PBEsol on r2SCAN geometries gives chromium diffusing by the vacancy mechanism in zirconium boride (#191) (substitutional on the Zr site, paired with V_Zr) (remark: the same calculation in r2SCAN missed its lab check; may not be converged with the cell's size) an extrinsic diffusion activation energy (fixed vacancy concentration) of 5.02 eV.
RPBE on r2SCAN geometries predicts that indium diffusing by the vacancy mechanism in hafnium(III) nitride (#225) (substitutional on the Hf site, paired with V_Hf) (remark: the same calculation in r2SCAN missed its lab check) has an extrinsic diffusion activation energy (fixed vacancy concentration) of 4.09 eV.
optB86b-vdW on r2SCAN geometries predicts that calcium diffusing by the vacancy mechanism in niobium subnitride (#162) (substitutional on the Nb site, paired with V_Nb) (remark: the same calculation in r2SCAN missed its lab check) has an extrinsic diffusion activation energy (fixed vacancy concentration) of 3.14 eV.
DFT-r2SCAN predicts that Pd migration by the vacancy mechanism in IrSi (Pnma) (on Si's site, paired with a vacancy of Si, axes b < a < c) (remark: this method missed its lab check; an upper bound) has an extrinsic diffusion activation energy (fixed vacancy concentration) of 0.31 eV.